At the r²SCAN+rVV10 level, the (112̄0) facet of Hf₂PSe (space group R3m) (7.2 Å thick film) (remark: doubtful: it includes the strain energy of another functional's geometry) shows a surface formation energy of 1.54 J/m^2.

At the HISS level, BaCuPS4 (space group I-4) shows a calculated minimum vertical band gap of 3.921 eV.

At the DFT (PBEsol) level, a Vac_Na⁰ center (site 2 of 4) in Na₄TiO₄ (space group P1̄) (36-atom cell, chemical potentials of the pure elements) shows a formation energy E_f of 3.88 eV.

According to HSE06 hybrid DFT, the (010) facet of ordered ScPtGa₁.₅Al₀.₅ (space group Cm) (4.2 Å thick film) has a calculated electronic band gap of 0.00 eV.

At the DFT (PBEsol) level, a Cᵢ⁰ center in La₂Rh₃PtP₄ (space group C222) (30-atom cell, chemical potentials of the pure elements) shows a formation energy E_f of 2.48 eV.

According to HSE06 hybrid DFT, Ba₂CoB₂O₆ (space group C2/m) (remark: not the ground state) has a calculated electronic band gap of 4.35 eV.

According to DFT-LDA, the (100) facet of Ca₂ZnN₂ (space group I4/mmm) (5.3 Å thick film) has a work function φ of 3.56 eV.

At the DFT-LDA level, Sc₂MoSi₂ (space group P4/mbm) (remark: doubtful: it includes the strain energy of another functional's geometry) shows a formation energy of -0.71 eV atom⁻¹.

At the DFT (PBEsol) level, a S_O center (site 4 of 6) in Ca₂AgTeO₆ (space group P1) (substituted fraction x = 1/18) (remark: doubtful) shows a substitution energy E_sub of 2.27 eV.

At the PBEsol+DMFT level, a Nb_Ti⁰ center in Ba₃NbTi₂O₉ (space group P3̄m1) (30-atom supercell) shows a largest long-lived d-shell local moment in the paramagnetic state of 0.209 μB and a largest instantaneous d-shell moment m_inst of 1.511 μB.

According to ωB97X, a Hg_Ga center (site 3 of 4) in Ga₄Al₃N₅P₂ (space group Cm) (substituted fraction x = 1/8) (remark: doubtful: the cell isn't fully relaxed) has a calculated maximum bandgap in the neighbourhood of the Fermi energy of 1.004 eV, a calculated gap between the highest occupied and lowest unoccupied levels of 0.000 eV, a net spin magnetization integrated over the cell of 0.000 μB and a maximum atom-resolved spin moment of 0.000 μB.

At the optB88-vdW level, an Au_Co center (4-fold site) in Ti₄Co₇Ge₆ (space group Im3̄m) (substituted fraction x = 1/14) shows a density of states within about 0.4 eV of the Fermi energy of 0.876 states/eV per atom.

At the PET-OMat-S (machine-learned potential) level, RuPt₄Pd (space group P4/mmm) shows a G_H of 81.63 GPa, a Young's modulus (Voigt–Reuss–Hill average) of 219.3 GPa, a stiffness matrix element C11 of 367.8 GPa, a stiffness matrix element C12 of 154.2 GPa, a stiffness matrix element C13 of 187.5 GPa and a stiffness matrix element C33 of 306.5 GPa.

At the MACE-MPA-0 (machine-learned potential) level, HoCuPb (space group P6₃mc) shows a volume per atom of 22.6 Å³ per atom.

According to RPA@r²SCAN, CdPbS₂ (space group P4/mmm) has an energy of mixing ΔE_mix (reference states: PbS and CdS, both in space group Fm3̄m) of 101.8 meV per atom.

At the r2SCAN meta-GGA level, a Hᵢ⁰ center in Si₁₁C₃ (space group Cm) (42-atom supercell) shows a density of states within about 0.4 eV of the Fermi energy of 0.120 states/eV per atom.

At the HSE06 hybrid DFT level, a film, in (101̄0) orientation, of La₃RuIn (thickness ≈ 13 Å, indices referred to the ordered cell, Sc substituted for the outermost La) shows a density of states within about 0.2 eV of the Fermi energy of 0.549 states/eV per atom.

At the HLE17 level, the (001) facet of Hf₂TiO₆ (space group P4₂/mnm) (14.0 Å thick film) shows an ionization energy of 5.98 eV.

At the DFT (PBEsol) level, Ge substituting for Tl in PdTl2F6 (space group Fm-3m) (1 in 8) shows a net spin magnetization integrated over the cell of 1 μB and a maximum atom-resolved spin moment of 0.200 μB.

At the SG4 level, the (010) surface of Cs2CaClI3 (space group Immm) (15.1 Å film) (remark: doubtful: it includes the strain energy of another functional's geometry) shows a surface formation energy of 0.11 J/m^2.

According to evGW0@PBEsol, Y2Sc6AlGaN10 (space group C2) has a calculated electronic band gap of 1.27 eV.

According to DFT (PBEsol), CoMgIn₃ (space group Pm3̄m) (remark: doubtful: the cell and its end members may not have kept one structure) has an energy of mixing ΔE_mix (reference states: CoIn₄ and CoMg₄, both in space group Pm3̄m) of -42.55 meV per atom.

According to DFT (PBEsol), a N_O center in a sheet of NiO₂ (substituted fraction x = 1/24) (remark: doubtful) has an ionization energy of 7.90 eV.

At the r2SCAN meta-GGA level, the (101) facet of Ti₄IrAu (space group P4/mmm) (11.6 Å thick film) shows a surface formation energy of 2.28 J/m^2.